First-principles data

Q: What does PBE give for GeSi4C5 [Cm] (at 8 GPa)?
A: The longest Si–X distance (X = first-shell neighbor) is 1.888 Å and the relative volume change is -3.540 %.

Task: estimate the PBE result for SnSiO4 [C2] (+1.2% biaxial strain in the (010) plane).
Answer: longest Si–X distance (X = first-shell neighbor) 1.634 Å and (010) out-of-plane strain -0.609 %